lithium orthovanadate (Li3VO4) [I-42m] was studied in HSE, where its heat of formation equals -2.44 eV atom⁻¹.

Within r²SCAN, GaAl2N3 [Immm] (remark: without LO-TO splitting) is found to have a highest phonon wavenumber at q = 0 (without LO–TO splitting) of 674 1/cm.

Within GGA-PBEsol, Al2Ni3PdTi2 [P-4m2] (strained +4.5% in shear between [001] and [100]) is found to have a calculated electronic band gap of 0.00 eV.

CdPt4Ba [F-43m] (under biaxial strain of +2% in the (001) plane, other dimensions fixed) was studied in HSE, where its DOS near EF (about ±0.2 eV) equals 0.481 states/eV per atom, its strain-induced change in total energy equals 13.43 meV atom⁻¹ and its mean in-plane stress σ∥ (positive = tensile) equals 5.255 GPa.

FeCeGe3 [I4mm] was studied in PET-OMat-S (machine-learned potential), where its atomic volume equals 18.3 Å^3/atom.

Within GGA-PBEsol, Ba4Sb3AsO14 [C2/m] is found to have a heat of formation of -2.05 eV atom⁻¹.

Within r2SCAN+rVV10, Sn2PtSe3S3 [P1] is found to have an atomic volume of 23.7 Å^3/atom.

Al3Cu2La [P6/mmm] was studied in rMS-RPBEl, where its calculated electronic band gap equals 0.00 eV.

TaLaSbO [P4/nmm] was studied in HSE, where its DOS near EF (about ±0.2 eV) equals 0.529 states/eV per atom.

Within MACE-MPA-0 (machine-learned potential), Sc2GeC [P63/mmc] is found to have an isotropic shear modulus μ (Hill approximation) of 67.01 GPa, an E_VRH of 163.1 GPa, an elastic constant C11 of 180.4 GPa, an elastic constant C12 of 65.26 GPa, an elastic constant C13 of 40.56 GPa and an elastic constant C33 of 212.2 GPa.

Ta2WTi3 [Amm2] (on the lattice of Ta2WMo3) was studied in GGA-PBEsol, where its DOS near EF (about ±0.2 eV) equals 1.418 states/eV per atom, its ħω_p (directional average) equals 5.345 eV and its direction-averaged resistivity scaling figure of merit (ρ0λ) equals 6.725 10⁻¹⁶ Ω m².

Within SCAN+rVV10, bismuth vanadate (BiVO4) [I41/amd] (at the lattice parameters of YVO4) is found to have a calculated smallest valence-to-conduction band gap at the same k-point of 2.408 eV.